Formula  Space group  Method  Remark  Bulk elastic modulus [GPa]  measured
orthorhombic Ru₂PtAl₃  Cmmm  MACE-MPA-0 (machine-learned potential)  -  222  -
orthorhombic Ba₃O  Cmme  MACE-MPA-0 (machine-learned potential)  -  9  -
tetragonal Ti₅CuNi₂  P4₂/mmc  PBEsol  -  147  -
tetragonal Nb₈Mo  I4/mmm  GFN1-xTB (tight binding)  -  101  -
Ba2UMnO6  Fm-3m  r2SCAN  doubtful  115  -
cubic Mo₃Cd  Pm-3n  PBEsol  -  229  -
Y4Pt4Ga  C2/m  PBEsol  -  114  -
rhombohedral In₃Al₂As₂Sb₃  R3m  PET-OMAD-S (machine-learned potential)  -  47  -
orthorhombic LuMnAl  Imma  MACE-MPA-0 (machine-learned potential)  -  79  -
monoclinic InScTl₂Se₄  P2/m  PET-OMat-S (machine-learned potential)  -  41  -
hexagonal AsSeBr  P6₃mc  PBEsol+D3  -  36  -
1T-NbSe₂  P-3m1  rev-vdW-DF2  -  45  NbSe2 (P63/mmc): bulk modulus 41 GPa
tetragonal CuAl₃P₂S₂  P-4m2  PBEsol+U+SOC  -  85  -
B1 GaAs  -  PET-MAD-S 1.6 (machine-learned potential)  -  82  GaAs (zincblende, F-43m): bulk modulus 75.5 GPa (300 K)
orthorhombic SnGeO₄  Cmmm  PBEsol  -  211  -
ZrIr3B  Pm-3m  PET-OMat-S (machine-learned potential)  -  250  -